DFT results

1. gaseous H2NO, name: aminoxyl radical: ωB97M-V//ωB97X-D3(BJ) change in the cation's energy on relaxing from the neutral's geometry -0.50 eV
2. α-cristobalite SiO2(101) with 4.9 single silanols per nm², etch step (*NH)3SiF + HF(g) → (*NH)2SiF2 + *NH2 (HF breaking the Si-N back bond; NH in place of three of the site's O neighbours), 1.63 nm² cell: r²SCAN+rVV10 zero-point correction to the activation barrier (from the adsorbed state) -0.03 eV, zero-point correction to the transition-state energy (relative to the separated reactants) 0.05 eV, zero-point correction to the adsorption energy before reaction 0.08 eV, zero-point correction to the reaction energy (from the separated reactants to the product) 0.13 eV
3. GeSi3 (P-4m2), Ir on Si's site, an ordered alloy, on the 1c site with 4 Si neighbours at a mean 2.36 Å: r²SCAN with HSE06 band edges (remark: spin-orbit coupling matters here, and is left out; less sure for a partly filled d or f shell; a charge may not be stable; this method missed its lab check) transition level above valence band (0/-1) 0.81 eV, transition level below conduction band (0/-1) 0.11 eV
4. wurtzite AlN with La on 16.7% of the cation sites, with the dopants filling adjacent basal planes in turn, stress-free, Al40La8N48 cell, single domain: DFT (PBEsol) (remark: not checked against measurements) piezoelectric constant e33 1.51 C/m², piezoelectric constant e31 -0.50 C/m², piezoelectric constant e15 -0.70 C/m², piezoelectric constant e31,f of a clamped film -1.09 C/m²
5. free-standing (011) slab of monoclinic (P21/c) HfO2 with 8 cation layers, 1 O per face in a 37 Å² surface unit cell, each replaced with 2 Cl: r²SCAN+rVV10 (remark: not checked against measurements) mean bond length in cation layer 1 (counted from the surface, mean of both faces) 2.166 Å, mean bond length in cation layer 2 (counted from the surface, mean of both faces) 2.117 Å, mean bond length in cation layer 3 (counted from the surface, mean of both faces) 2.123 Å, mean bond length in cation layer 4 (counted from the surface, mean of both faces) 2.123 Å
6. ZnO (P63mc), interstitial He at the I2 stacking fault on (0001), charge 0: r2SCAN meta-GGA Bader charge of He (on the lowest site in the fault) -0.05 e, distance from He to its nearest atom (on the lowest site in the fault) 2.052 Å, Bader charge of He (far from the fault) -0.05 e, distance from He to its nearest atom (far from the fault) 2.144 Å, relaxation volume (far from the fault) 3.1 Å³
7. adsorbate-free Ir (111) facet, surface Ir atom (bonded to 9 Ir, and to Br of the adsorbate; level with the adsorbate-free surface's top heavy atom; one of 3 alike) beside reacted HBr (split into Br (on Ir) and H (on Ir)), 0.98 nm⁻² coverage: r²SCAN ΔSCF on r²SCAN+rVV10 geometries (remark: other products may be lower) core-level Ir 4f7/2 binding energy (from the Fermi level, calibrated to one measured line) 60.44 eV, core-level Ir 4f7/2 binding-energy shift (relative to the substrate's own line) -0.37 eV, initial-state part of the Ir 4f7/2 shift (relative to the substrate's own line) -0.37 eV, final-state (screening) part of the Ir 4f7/2 shift (relative to the substrate's own line) 0.00 eV
8. Si3N4 (amorphous), reaction Si-N + NH3 → Si-NH2 + H-N of one molecule with one Si-N bond, pre-reaction complex at one 1.8 Å bond chosen for its low TS energy, attacked Si coordinated by 4 N, leaving N by 3 Si at 114° and 115° to that bond: r²SCAN+rVV10 (remark: a learned potential made the glass; other bonds change too) distance from the attacked Si to the leaving N 1.82 Å, distance from the attacked Si to the molecule's N 3.52 Å, distance from the molecule's N to the transferred H 1.02 Å, distance from the leaving N to the transferred H 3.09 Å
9. Ga dangling bond back-bonded to three N atoms near the interface of Si3N4 on the polar faces of Al0.25Ga0.75N, 0.6 Å into the Al0.25Ga0.75N from interface 1, the metal face, (0001), of Al0.25Ga0.75N against Si3N4, total charge 0, reaction: Ga-H + HF → Ga-F + H2: HISS (remark: one path at one site in one model; the bonds that change differ from those named; a doubtful saddle; no saddle lies above both ends; not checked against measurements) energy of the transition state relative to the neutral passivated site alone and HF in the gas 2.03 eV
10. the reaction Mo(N(CH3)2)4* → Mo(CH3NCH2)(N(CH3)2)3* + H* on Mo(110) precovered with 3.4 N(CH3)2 per nm², 1.75 nm² cell: harmonic transition-state theory on RPBE//rev-vdW-DF2 (remark: the barrier may be too low, as DFT didn't follow the whole path; may be too fast, as any rise to the separated fragments isn't counted) log10 of the reaction probability per collision from the gas (300 °C, if the layer doesn't block it) -48.0
11. amorphous In-Ga-Zn oxide (In:Ga:Zn = 3:1:2), O atom (bonded to 2 In and 2 Zn at 1.95 to 2.30 Å), defect-free, quenched sample 3: r²SCAN with semicore states (remark: such values missed their lab check; a learned potential made the glass; the sign means little, as η is near 1) quadrupole coupling C_Q of ¹⁷O 2.53 MHz
12. otherwise H-terminated Si(110), band of the Si-H stretch of SiH bonded to three Si (3 modes per cell) at the reacting site before the step SiHCl3(g) → SiCl3* + H* (at two bonded surface atoms (bare Si and bare Si)), supercell cross-section 1.3 nm²: DFT (PBEsol) mean length of the stretching bonds 1.510 Å
13. InGaZnO4 (amorphous, quench rate = 270 K/ps), O atom (bonded to 1 In, 1 Ga and 1 Zn; 2.66 Å from the defect) at an O vacancy (charge 0; the missing O was bonded to 2 In and 2 Zn; nearest metals Zn at 1.7 Å, In at 1.9 Å, In at 2.1 Å, Zn at 2.6 Å and Zn at 3.2 Å): HSE06 on r²SCAN geometries (remark: such values missed their lab check; a learned potential made the glass) quadrupole coupling C_Q of ¹⁷O 5.56 MHz
14. gas-phase reaction HfCp2Me2 + HF → HfCpMe2F + CpH: CCSD(T)//PBE0-D3(BJ) (remark: not checked against measurements; the barrier from the reactants' complex may be much higher) activation enthalpy at 298 K (one step, from separated reactants) 71.7 kJ/mol
15. gas-phase reaction RuCp2 + SiF(OSiH3)3 → RuCpF + Si(OSiH3)3(cyclo[CHCHCHCHCH]), second reactant: a molecular model of a fluoride; surface modeled: silica: ωB97X-D3(BJ) Ru-F distance (new bond in the first product) 1.90 Å, Ru-F Mayer bond order (new bond in the first product) 0.66, Hirshfeld charge on the Ru in the first product 0.39 e, Si-C distance (new bond in the second product) 1.87 Å, Si-C Mayer bond order (new bond in the second product) 0.98, Hirshfeld charge on the Si at the reaction site in the second product 0.56 e
16. clean RuAl(110) surface, surface Ru atom (bonded to 6 Al and 4 Ru, and to 2 C of the adsorbate; 0.2 Å above the adsorbate-free surface's top heavy atom) beside intact adsorbed thiophene, 1.00 nm⁻² coverage: r²SCAN on r²SCAN+rVV10 geometries (remark: at best metastable, as a reacted form is lower) Bader charge of Ru (ground state) -1.30 e, Bader charge of Ru (with the core hole, counting its charge) -1.24 e